DFT results

At the PBEsol level, the (111) facet of lithium oxide (Li2O) (space group Fm-3m) (13.4 Å film) shows an E_vac − E_CBM of 1.0 eV.